First-principles data

1. amorphous In-Ga oxide (In:Ga = 3:1), Ga atom (bonded to 4 O; 2.84 Å from the defect) at interstitial H (charge -1; as H on metal; nearest metals In at 1.8 Å, In at 2.0 Å, Ga at 2.8 Å, In at 3.0 Å and Ga at 3.7 Å): HSE06 on r2SCAN geometries (remark: such values missed their lab check; a learned potential made the glass; usually not the lowest form at this charge) quadrupole coupling C_Q of ⁷¹Ga 18.2 MHz
2. gaseous TiF, name: titanium monofluoride: CCSD(T)//ωB97X-D3(BJ) vertical ionization energy 6.96 eV
3. wurtzite AlN with Mg on 16.7% of the cation sites and Zr on 16.7% of the cation sites, (0001) film at 0% biaxial strain, one quasi-random Al32Mg8Zr8N48 cell: LDA (remark: not checked against measurements) static permittivity perpendicular to c (at fixed strain) 9.85, static permittivity along c (at fixed strain) 13.54
4. gaseous MnBr(CO)2⁻, quartet, anion of: bromodicarbonylmanganese: ωB97X-D3(BJ) (remark: a ground state's spin is unsure) zero-point energy 0.412 eV, lowest harmonic wavenumber 62 cm-1, highest harmonic wavenumber 1987 cm-1
5. ZnInGaO4 [R3m], tungsten atom occupying a gallium lattice site, ordered cell, q = +3, no phonon-electron scattering, isotropic average: HSE06 (partly with r2SCAN force constants) + T-matrix and Boltzmann transport (remark: the same calculation in r2SCAN missed its lab check on dopants that give free carriers; the defect's scattering is probably a little low; the real, disordered material conducts heat much less well) lattice thermal conductivity at 300 K (1e17 defects/cm³) 25.4 W/(m K), lattice thermal conductivity at 300 K (1e18 defects/cm³) 25.2 W/(m K), lattice thermal conductivity at 300 K (1e19 defects/cm³) 24.0 W/(m K), lattice thermal conductivity at 300 K (1e20 defects/cm³) 17.8 W/(m K), lattice thermal conductivity at 300 K (1e21 defects/cm³) 8.91 W/(m K)
6. ligand-exchange equilibrium [Al(H2O)6]³⁺ + C5H7O2⁻ ⇄ [Al(C5H7O2)(H2O)4]²⁺ + 2 H2O in aqueous medium, ligand, in any protonation state: acetylacetonate: ωB97M-V/SMD//B3LYP-D4 with no outer waters (remark: this method missed its lab check; the method's mean absolute error on like measurements is 8.1 log units) log10 of the binding constant at 25 °C 24.6, standard Gibbs energy of reaction at 25 °C -140.4 kJ/mol
7. wurtzite ZnO [P63mc], interstitial N, net spin 0 μB at charge +3 and 1 μB at charge +2: HISS (remark: the same atoms are lower as another defect; one charge is never the lowest (negative U); such values missed their lab check) vertical emission energy if radiative (electron capture at charge +3) 0.72 eV, vertical photoionization energy (hole release from charge +3) 2.74 eV
8. a Ga vacancy near the interface of Al2O3 on GaN(0001), 6.1 Å into the GaN from interface 1, the Ga face, (0001), of GaN against Al2O3, at a site bonded to 4 N: HSE06 (remark: one site in one model; the defect moves or rebonds away from this site; this method missed its lab check; includes rebonding) mass-weighted displacement ΔQ between the charge states (+3/0) 12.0 amu^½ Å
9. cyclo[CH2CH2CHCHCH] adsorbed on Si-terminated IrSi(011) (axes b < a < c): rev-vdW-DF2 shortest bond from adsorbate C to surface Ir 2.22 Å, shortest bond from adsorbate C to surface Si 1.90 Å, longest C-C bond length within the adsorbate 1.56 Å
10. α-Al2O3, interstitial iron atom, charge +3, spin 1/2, about Ci symmetry, nucleus: O with 1 Fe at 1.88 Å and 4 Al at 1.91 to 2.15 Å, 1.88 Å from the atom with the most spin, mean of 2 alike: PBEsol on HSE06 geometries isotropic ¹⁷O hyperfine coupling a -0.12 MHz, axial ¹⁷O hyperfine coupling b (A∥ = a + 2b) -4.32 MHz, quadrupole coupling eQVzz/h of ¹⁷O -3.11 MHz, net spin on the atom (in its Voronoi cell) 0.013 electrons
11. the gas-phase dissociation SbCl⁺ → Sb + Cl⁺: ωB97M-V//ωB97X-D3(BJ) (remark: not checked against measurements) dissociation energy at 0 K 7.79 eV
12. aq. reaction producing SiH2F(OH) + SnH4 from HF + SiH2(OH)(SnH3), undissociated solutes at 1 mol L⁻¹ in pure water, no explicit solvent molecules: r2SCAN-D4/SMD//B3LYP-D4 (remark: checked against only a few measurements; the continuum hydrates HF too weakly) Gibbs energy of reaction at 25 °C -127.7 kJ/mol
13. removal of a neutral CF3 fragment from CF3CHFCF3⁺ in vacuum to leave CF3CHF⁺, parent molecule: 1,1,1,2,3,3,3-heptafluoropropane: ωB97M-V//ωB97X-D3(BJ) (remark: not checked against measurements) dissociation energy at 0 K 1.30 eV
14. O vacancy filled by one H in amorphous In-Ga-Zn oxide, In:Ga:Zn atomic ratio 2:1:1, charge: +1, H–Ga bond: 1.62 Å, H–Zn bond: 1.99 Å, nearest O to H: 2.55 Å: r²SCAN (remark: a learned potential made the glass; this method's wavenumbers just missed their lab check) highest harmonic wavenumber of H 1644 cm-1, Bader charge of H -0.44 e
15. amorphous mixed oxide of indium, gallium and zinc in the atomic proportions 5:1:6, In atom (neighbours O at 2.04, 2.05, 2.07 and 2.17 Å; nearest metal Zn at 2.92 Å; 2.27 Å from the defect) at an O vacancy (charge +1; the missing O was bonded to 1 In and 2 Zn; nearest metals Zn at 1.9 Å, Zn at 1.9 Å, In at 2.3 Å, Zn at 2.8 Å and Zn at 3.1 Å): r²SCAN (remark: not checked against measurements; a learned potential made the glass; it may ionize in a larger cell; this method's Ga and In couplings were 30 to 70% too small in two measured radicals; the isotropic part lacks core polarization; this form is never the stable one in HSE06) isotropic ¹¹⁵In hyperfine coupling 208 MHz, principal ¹¹⁵In hyperfine value (smallest in size) 196 MHz, principal ¹¹⁵In hyperfine value (middle in size) 198 MHz, principal ¹¹⁵In hyperfine value (largest in size) 230 MHz
16. bare C54-TiSi2(001), surface Si atom (bonded to 2 Si and 2 Ti, and to N of the adsorbate; 1.1 Å above the adsorbate-free surface's top heavy atom) beside reacted Sn(NMe2)4 (split into C2H6NSn (on Si and Ti), 2 × C2H6N (on Ti) and C2H6N (on Si)), coverage 0.64 per nm²: r2SCAN on r2SCAN+rVV10 geometries (remark: the thin slab distorts; the surface is metastable, as it has a lower form; other products may be lower) Bader charge of Si (ground state) 0.50 e, Bader charge of Si (with the core hole, counting its charge) -0.23 e
17. TiN [Fm-3m], free-standing 0.21 nm thick (100) film, 1 atomic layer, 300 K, current along [011]: PBEsol on rescaled r2SCAN geometries (remark: not checked against measurements) ballistic conductance per width 3.69 G₀/nm, ballistic conductance per cross-sectional area 1.36 ×10¹⁵ S/m², ratio to the bulk's ballistic conductance per area 1.07, ratio to the bulk's conductivity (at the same constant relaxation time) 0.641, share of the ballistic conductance in the majority spin channel 86 %
18. O vacancy with added H near the amorphous SiO2/amorphous InGaZnO4 interface, z = 1.3 Å into amorphous InGaZnO4, with z = 0 at interface 1: HISS (remark: one site in one model; one charge is only metastable; the glass itself may hold the carrier; the passivant doesn't stay bonded at the defect; includes a wider rearrangement of the stack; the same calculation in HSE06 missed its lab check) transition level above valence band of amorphous InGaZnO4 (+3/+2) 3.91 eV
19. Nd-substituted anatase TiO2 with 2 Nd on the Ti sublattice and 1 vacancy on the O sublattice per 16 f.u., most stable of the configurations tested, unstressed P1 structure, axes as in ideal anatase with a ≤ b, single-domain constant-strain values at 0 K: LDA (remark: the same calculation in r2SCAN+rVV10 missed its lab check; a very soft mode makes the permittivity uncertain along one axis; functionals disagree over twofold along one direction; the cell is polar, so this may be a frozen ferroelectric's response) lowest principal static permittivity 21.7, middle principal static permittivity 31.8, highest principal static permittivity 126
20. interstitial O at the asymmetric 64° grain boundary (8 -9 1 12)/(3 2 -5 -18) in hcp Ru, site ranked 3 of 159 from the most stable by a learned potential, 0.8 solute atoms per nm²: r²SCAN (remark: not checked against measurements) segregation energy from its most stable site in bulk Ru (negative if bound) -2.48 eV
21. amorphous mixed oxide of indium, gallium and zinc in the atomic proportions 1:1:2, O atom (bonded to 1 In, 1 Ga and 1 Zn; 3.79 Å from the defect) at interstitial H (charge +1; as a hydroxyl; nearest metals In at 2.5 Å, In at 2.6 Å, Zn at 2.7 Å, In at 2.8 Å and Zn at 2.8 Å): HSE06 on r2SCAN geometries (remark: such values missed their lab check; a learned potential made the glass) quadrupole coupling C_Q of ¹⁷O 5.41 MHz
22. a-InZnO (In:Zn = 1:5), 60 Zn atoms, quenched sample no. 2, free of defects: r²SCAN (remark: not checked against measurements; a learned potential made the glass) mean initial-state Zn 1s binding-energy shift (of the 47 bonded to 4 O, relative to the mean of all) 0.04 eV, mean initial-state Zn 1s binding-energy shift (of the 12 bonded to 5 O, relative to the mean of all) -0.23 eV
23. clean Cu(111) vs. SiOCH modelled as methylated a-SiO2 with 2.8 Si-CH3/nm² and 1.4 OH/nm², initial uptake of Si2Cl6 after the inhibitor (dimethylamino)trimethylsilane (100 Pa; a layer with a one-molecule gap in each cell wherever it stays, which leaves SiOCH with none), precursor pressure at the surface 10 Pa: transition-state theory on rev-vdW-DF2//r2SCAN+rVV10 (no better than guessing on published processes) (remark: this method missed its lab check on sticking probabilities; first steps on ideal surfaces, not a film's selectivity; one patch of a glass that a learned potential made; the limits are for a further step that takes 1 s or no time; the slab may have a lower form; this approach missed its lab check on selectivity; uptake on Cu(111) may be too low) lower limit of log10 of the uptake rate on Cu(111) over that on SiOCH (550 °C) 0.0, upper limit of log10 of the uptake rate on Cu(111) over that on SiOCH (550 °C) 1.9
24. gas-phase ion-pair formation e⁻ + LiMe → Li⁺ + CH3⁻ + e⁻: ωB97M-V//ωB97X-D3(BJ) (remark: not checked against measurements) thermochemical threshold energy at 0 K 7.42 eV
25. elementary step AlH(CH3)2* + TaCl5* → AlH(CH3)2Cl* + TaCl4* on Al-terminated Al3Ta(110): harmonic transition-state theory on optB88-vdW//rev-vdW-DF2 (remark: the same calculation in rev-vdW-DF2 missed its lab check on barriers; the program warned about an electronic state) log10 of the backward rate constant in s⁻¹ (300 °C, per site at unit coverages) -1.0
26. an isolated pair of neutral K and Bi atoms, lowest electronic state found, head-on collision, by centre-of-mass energy: scalar-relativistic MP2 (remark: not checked against measurements; lacks spin-orbit coupling, which matters here) distance of closest approach (at 1 eV) 2.465 Å, distance of closest approach (at 3 eV) 2.203 Å, distance of closest approach (at 10 eV) 1.831 Å, distance of closest approach (at 30 eV) 1.517 Å, distance of closest approach (at 100 eV) 1.185 Å
27. m-HfO2, gold atom occupying a hafnium lattice site, total magnetic moment 1 μB for q = -4 and 0 μB for q = -5: r²SCAN (remark: it has rearranged away from the named sites; one charge is never the lowest (negative U); an unsure charge correction; this method missed its lab check) transition level above valence band (-4/-5) 3.39 eV, transition level below conduction band (-4/-5) 1.20 eV
28. the gas-phase ion-pair formation e⁻ + AuBr → Au⁺ + Br⁻ + e⁻: ωB97M-V//ωB97X-D3(BJ) (remark: not checked against measurements) thermochemical threshold energy at 0 K 8.22 eV
29. Si, substitutional germanium paired with an interstitial hydrogen atom, total magnetic moment 0 μB for q = +1 and 1 μB for q = 0: HSE06 (remark: one charge is never the lowest (negative U); such values missed their lab check) relaxation energy (charge +1, from the geometry of charge 0) 0.04 eV, Huang Rhys factor (charge +1, from the geometry of charge 0) 1.5, effective phonon energy (charge +1, along the +1/0 configuration coordinate) 28 meV, relaxation energy (charge 0, from the geometry of charge +1) 0.04 eV, Huang Rhys factor (charge 0, from the geometry of charge +1) 1.4, effective phonon energy (charge 0, along the +1/0 configuration coordinate) 25 meV
30. bare cubic TaN(100), distorted, reaction MoO2Cl2 → MoOCl2* + O*, lateral cell area: 1.54 nm²: optB88-vdW//r2SCAN+rVV10 (remark: r2SCAN+rVV10 missed its lab check on barriers; a higher saddle may lie on the way; its electronic state is in doubt; other bonds change too; the ideal slab's distortion is peculiar to this cell; the saddle may be that of another motion) activation barrier (from the adsorbed state) 1.17 eV, transition-state energy (relative to the separated reactants) -4.81 eV
31. m-ZrO2(001) on a-SiO2, O atom (bonded to 2 Si at 1.59 to 1.60 Å with an angle of 153°; 2.0 Å into the amorphous SiO2 from the interface) in a stack: PBEsol ΔSCF on HSE06 geometries (remark: atoms' shifts narrowly missed their lab check; one small model of the interface; includes this model's interface dipole) core-level O 1s binding-energy shift (relative to the mean line inside the monoclinic ZrO2) 1.59 eV, initial-state part of the O 1s shift (relative to the mean line inside the monoclinic ZrO2) -0.09 eV, final-state (screening) part of the O 1s shift (relative to the mean line inside the monoclinic ZrO2) 1.68 eV
32. pre-abstraction complex for TaBr5 + SiH3 → TaBr4 + SiH3Br (gas phase), S = 1/2: PBE0-D3(BJ)//ωB97X-D3(BJ) (remark: not checked against measurements; strong spin-orbit coupling is left out) enthalpy at 298 K relative to the separated reactants -21.6 kJ/mol